compound  symmetry  system  method  remark  result
Rh atom dissolved interstitially in amorphous HfAl2O5  -  charge state +3, ground-state site in each structural model, averaged over models  DFT (r2SCAN)  a learned potential made the glass  atoms-in-molecules (AIM) charge on Rh 1.23 e; total spin moment M_tot 0.0 μ_B
an extra Rh atom in amorphous ZrSiO4  -  charge +1, mean over cells  DFT (r2SCAN)  a learned potential made the glass  Bader charge of Rh at the start of migration 0.53 e; N↑ − N↓ in the initial state of migration 0.0 μ_B; nearest-neighbour distance of Rh in the initial state of migration 2.04 angstrom; glass strain energy at the initial minimum of the migration path 1.69 eV
tetragonal moly disilicide  I4/mmm  Mo-site Rh  DFT (r2SCAN)  -  partial charge on rhodium from Bader analysis -0.77 e; Rh site moment, m(Rh) 0 μ_B; defect relaxation volume -1.0 Å³; nearest Rh–Si separation 2.63 angstrom; nearest Rh–Mo separation 3.19 angstrom
an extra Rh atom in amorphous Zn2SiO4  -  charge 0, mean over cells  DFT (r2SCAN)  a learned potential made the glass  Bader charge of Rh at the start of migration 0.26 e; N↑ − N↓ in the initial state of migration 1 μ_B; nearest-neighbour distance of Rh in the initial state of migration 2.04 angstrom; glass strain energy at the initial minimum of the migration path 0.92 eV
extra Rh atom in organosilicate glass (SiCOH), CH2 bridge fraction 25%  -  charge state +1, ground-state site in each structural model, averaged over models  DFT (r2SCAN)  the glass is a bond-switching model  atoms-in-molecules (AIM) charge on Rh 0.49 e; total spin moment M_tot 1.3 μ_B
Rh atom dissolved interstitially in amorphous ZrO2  -  charge state +1, ground-state site in each structural model, averaged over models  DFT (r2SCAN)  a learned potential made the glass  atoms-in-molecules (AIM) charge on Rh 0.57 e; total spin moment M_tot 0.0 μ_B
cubic platinum dialuminide  Fm-3m  Pt-site Rh  DFT (r2SCAN)  -  partial charge on rhodium from Bader analysis -3.97 e; Rh site moment, m(Rh) 0 μ_B; defect relaxation volume -1.8 Å³; nearest Rh–Al separation 2.52 angstrom
Rh atom dissolved interstitially in amorphous GeSe  -  charge state 0, ground-state site in each structural model, averaged over models  DFT (r2SCAN)  a learned potential made the glass  atoms-in-molecules (AIM) charge on Rh -0.17 e; total spin moment M_tot 1 μ_B
MoN  Pnma  Rh migration by the vacancy mechanism, on Mo's site, paired with a vacancy of Mo, axes b < c < a  DFT (r2SCAN)  -  q_Bader(Rh) at the transition state 0.59 e; magnetic moment of Rh at the transition state 0 μ_B; relaxation volume ΔV_rel at the transition state -0.6 Å³; nearest rhodium-nitrogen distance at the transition state 2.10 angstrom; nearest rhodium-molybdenum distance at the transition state 2.63 angstrom